optB88-vdW//rev-vdW-DF2 gives the reaction Cu(CH3N(CH3)CH2C(CH3)O)(dmap)* → Cu(dmap)* + CH3N(CH3)CH2C(CH3)O* on Cu(111) (dmap: 1-dimethylamino-2-propoxide) (remark: this method puts whole depositions too far uphill) a reaction energy (each species adsorbed separately) of 0.13 eV. HSE06 ΔSCF on r2SCAN+rVV10 geometries predicts that an N atom (bonded to 2 C and Si, and to Si of the surface) of intact adsorbed SiMe3(NMe2) on α-cristobalite SiO2(101) at a surface fluorine coverage of 4.9 nm⁻² (surface coverage 0.61 nm⁻²) (remark: its lab check passed, but had no case like this) has a core-level N 1s binding energy (from the vacuum level of the adsorbate-free surface, calibrated to one measured line) of 405.90 eV. HSE06 (partly with r2SCAN force constants) + T-matrix and Boltzmann transport predicts that a vacancy on O's site in alpha-Al2O3 (R-3c) (neutral, 1e20 defects/cm³, averaged over directions) (remark: the same calculation in r2SCAN missed its lab check; a lower structure may have been missed; this charge state may not be the stable one) has a lattice thermal conductivity at 300 K (free paths limited by boundaries to 20 nm) of 11.8 W/(m K), a lattice thermal conductivity at 300 K (free paths limited by boundaries to 100 nm) of 19.3 W/(m K) and a lattice thermal conductivity at 300 K (free paths limited by boundaries to 1000 nm) of 28.3 W/(m K). RPBE//rev-vdW-DF2 gives RuCp adsorbed on Ru(0001) precovered with 3.9 O per nm² (1.02 nm² cell) (remark: the same calculation in rev-vdW-DF2 missed its lab check on clean surfaces) a formation energy (against Ru(s), CH4(g) and H2(g)) of 6.69 eV and a change in adsorption energy from the clean surface (positive if weaker) of 0.53 eV. LAK on r2SCAN geometries predicts that a Ga atom (bonded to 4 O; 3.14 Å from the defect) at an O vacancy holding two H (charge +2; as one H on metal and a hydroxyl; the missing O was bonded to 1 In, 2 Ga and 1 Zn; nearest metals Ga at 1.7 Å, Ga at 2.2 Å, In at 2.4 Å, Zn at 2.5 Å and Zn at 3.6 Å) in a-In–Ga–Zn–O with cation ratio In:Ga:Zn = 1:2:1 (remark: such values missed their lab check; a learned potential made the glass) has a quadrupole coupling C_Q of ⁷¹Ga of -8.7 MHz. HSE06 ΔSCF on r2SCAN+rVV10 geometries predicts that a C atom (in C6O6W; bonded to O and W, and to N of the surface) of reacted W(CO)6 (inserted into a surface Si-N bond) on amorphous Si3N4 with NH2 and NH surface densities of 4.3 and 4.3 nm⁻², respectively (surface coverage 0.86 nm⁻²) (remark: its lab check passed, but had no case like this; one small patch, and a learned potential made the glass; the surface is metastable, as it has a lower form; other products may be lower; less sure, as electrons probably drifted into a level that the hole pulls down) has a core-level C 1s binding energy (from the vacuum level of the adsorbate-free surface, calibrated to one measured line) of 290.73 eV. r2SCAN ΔSCF predicts that the F-F pair (F_O–F_i) in monoclinic HfO2 (P2_1/c) (charge 0, on the O site with 3 Hf at 2.04 to 2.14 Å, atom: F with 3 Hf at 2.19 to 2.32 Å, 1 F at 2.21 Å and 5 O at 2.37 to 2.60 Å, part of the defect) (remark: such values missed their lab check, which had only other elements) has a core-level F 1s binding-energy shift (relative to F on O's site at charge +1) of -1.08 eV, an initial-state part of the F 1s shift (relative to F on O's site at charge +1) of -1.00 eV and a final-state (screening) part of the F 1s shift (relative to F on O's site at charge +1) of -0.08 eV. DFT-LDA predicts that an anatase TiO2 supercell of 16 formula units with 2 Ti replaced by Ga and 1 O vacancy (space group P2/m, lowest-energy configuration sampled, fully relaxed at zero pressure, a ≤ b in the parent anatase frame, single domain, strain held fixed, 0 K) (remark: the same calculation in r2SCAN+rVV10 missed its lab check; its symmetry isn't settled) has a mean static permittivity of 34.4, a static permittivity along a of 35.9, a static permittivity along b of 45.0 and a static permittivity along c of 22.4. optB86b-vdW on r2SCAN geometries gives substitutional Cr on the Sc site in Al3Sc (Pm-3m) (chemical potentials bounded by the elemental phases or spontaneous vacancy formation, competing compounds not considered) (remark: not checked against measurements) a solution energy (Al-rich, Cr from bulk Cr) of 0.39 eV and a solution energy (Sc-rich, Cr from bulk Cr) of 2.31 eV. r2SCAN with semicore states gives an O atom (bonded to 1 In, 1 Ga and 1 Zn at 1.80 to 2.07 Å) in amorphous InGaZnO4 generated with a cooling rate of 270 K/ps (non-defective cell, melt-quench realization 7) (remark: such values missed their lab check; a learned potential made the glass) a quadrupole coupling C_Q of ¹⁷O of 4.93 MHz. r2SCAN meta-GGA gives the C–vacancy complex in Rh (Fm-3m) (carbon with 5 Rh in its first coordination shell) a vibrational energy ħω of C in the fixed host (lowest of three modes) of 51 meV, a vibrational energy ħω of C in the fixed host (middle of three modes) of 78 meV and a vibrational energy ħω of C in the fixed host (highest of three modes) of 78 meV. HSE06 on r2SCAN geometries predicts that an O atom (bonded to 4 In at 2.08 to 2.19 Å) in a-In–Ga–Zn–O with cation ratio In:Ga:Zn = 4:2:3 (non-defective cell, melt-quench realization 2) (remark: such values missed their lab check; a learned potential made the glass) has a quadrupole coupling C_Q of ¹⁷O of 1.19 MHz. PBEsol ΔSCF on r2SCAN+rVV10 geometries predicts that a Si atom (in H4NSi3; bonded to 2 H and N, and to Ru of the surface) of reacted trisilylamine (split into H4NSi3 (on Al and Ru) and 5 × H (on Ru)) on bare RuAl(110) (coverage 1.00 per nm²) (remark: not checked against measurements; other products may be lower) has a core-level Si 2p3/2 binding-energy shift (relative to Si bonded to 3 H and N in gaseous SiH3(NSi2H6), after adding the adsorbate-free surface's work function) of -2.90 eV. r2SCAN+rVV10 gives free-standing GeO2(110) (α-PbO2-type parent phase, Pbcn, No. 60, thickness of 4 cation layers) (indexing cell: 4.3 × 5.3 × 4.8 Å, adsorbates: none) (remark: not checked against measurements) a surface stress along the cell's 4.77 Å edge (positive if tensile) of -2.68 N/m, a surface stress perpendicular to the cell's 4.77 Å edge (positive if tensile) of -2.21 N/m and a magnitude of the shear surface stress along the cell's 4.77 Å edge of 0.00 N/m. r2SCAN meta-GGA predicts that substitutional Rh on the Hf site in ordered Hf0.5Zr0.5O2 (Pc) (polar o-phase, (001) planes stacked Hf/Zr/Hf/Zr, q = -3) (remark: such values missed their lab check, which had only other elements) has an initial-state Zr 3d binding-energy shift from the perfect crystal (one atom 2.7 Å from the defect's centre) of -0.58 eV, an initial-state Zr 3d binding-energy shift from the perfect crystal (one atom 2.8 Å from the defect's centre) of -0.55 eV, an initial-state Zr 3d binding-energy shift from the perfect crystal (one atom 3.0 Å from the defect's centre) of -0.48 eV, an initial-state Zr 3d binding-energy shift from the perfect crystal (one atom 3.4 Å from the defect's centre) of -0.43 eV, an initial-state Hf 4f binding-energy shift from the perfect crystal (one atom 3.7 Å from the defect's centre) of -0.65 eV and an initial-state Zr 3d binding-energy shift from the perfect crystal (one atom 4.1 Å from the defect's centre) of -0.70 eV. r2SCAN+rVV10 predicts that the reaction O-H* + Hf(NEtMe)4 → O-Hf(NEtMe)3* + HNEtMe (first ligand exchange) on hydroxylated wurtzite ZnO(10-10), with 3.0 terminal OH, 3.0 bridging OH and 3.0 H2O per nm² (1.34 nm² cell) (remark: not checked against measurements) has an adsorption energy before reaction (negative if bound) of -1.54 eV, a reaction energy (from the separated reactants to the separated products) of -1.85 eV, a reaction energy (from the separated reactants to the separated products, at the best site found) of -1.90 eV and a reaction energy (from the separated reactants to the adsorbed products, before desorption) of -1.69 eV. ωB97M-V//PBE0-D3(BJ) gives the gas-phase reaction TaBr5 + H2 → TaHBr4 + HBr (remark: not checked against measurements) an activation enthalpy at 298 K (one step, from separated reactants) of 105.1 kJ/mol, a Gibbs energy of activation at 298 K and 1 bar (one step, from separated reactants) of 139 kJ/mol, a Gibbs energy of activation at 500 K and 1 bar (one step, from separated reactants) of 164 kJ/mol and a Gibbs energy of activation at 700 K and 1 bar (one step, from separated reactants) of 190 kJ/mol. r2SCAN+rVV10 predicts that Al on S's site in free-standing monolayer 2H-WS2 (remark: such values missed their lab check) has a transition level above valence band (-1/-2) of 2.47 eV, a transition level below conduction band (-1/-2) of -0.50 eV and a transition level relative to the vacuum level (-1/-2) of -3.48 eV. optB88-vdW//rev-vdW-DF2 gives SiOH* → OH* + Si* on the (110) face of Mo5Si3 terminated by Si (remark: not checked against measurements) a reaction energy (each species adsorbed separately) of 0.41 eV. RPBE//rev-vdW-DF2 predicts that SiF2(CH3)2* → SiF(CH3)2* + F* on W(110) (remark: DFT didn't follow the whole path; the reactant is unbound in this method, so this means little) has an activation barrier from the adsorbed reactant of 0.57 eV. one-shot HSE06 on r2SCAN+rVV10 orbitals and geometries gives a vacuum-separated ZrO2 (100) slab containing 6 cation planes and constructed from the antipolar orthorhombic structure (space group Pbca) (indexing cell: 10.1 × 5.3 × 5.1 Å, adsorbates: none) (remark: not checked against measurements) a surface energy (mean of both faces) of 1.8 J/m², an energy relative to the bulk monoclinic (P21/c) phase of 543.1 meV per cation and an energy of the crystal that it was cut from relative to the bulk monoclinic (P21/c) phase of 54.5 meV per cation. r2SCAN+rVV10 gives the reaction NH3(g) + H* → NH2* + H2(g) (exchange with a surface group; the two bonds swap partners) at a surface C atom on H-covered 4H-SiC(000-1) (0.98 nm² cell) a zero-point correction to the activation barrier (from the adsorbed state) of -0.35 eV, a zero-point correction to the transition-state energy (relative to the separated reactants) of -0.31 eV, a zero-point correction to the adsorption energy before reaction of 0.03 eV and a zero-point correction to the reaction energy (from the separated reactants to the separated products) of -0.20 eV. rev-vdW-DF2 predicts that surface-bound CH2CHCHC on silicon-terminated tetragonal WSi2(112) (remark: this method missed its lab check; the surface itself rearranges) has a formation energy (against CH4(g) and H2(g)) of 3.45 eV. HSE06 hybrid DFT predicts that the N-Si pair (N_O–Si_In) in cubic In2O3 (charge +1, spin 1/2, on the In site with 6 O at a mean 2.19 Å, about C1 symmetry, nucleus: In with 5 O at 2.13 to 2.40 Å and 1 N at 2.14 Å, 2.14 Å from the atom with the most spin) (remark: this charge is never the stable one; the isotropic part lacks core polarization) has an isotropic ¹¹⁵In hyperfine coupling a of -206 MHz and an axial ¹¹⁵In hyperfine coupling b (A∥ = a + 2b) of -4.23 MHz.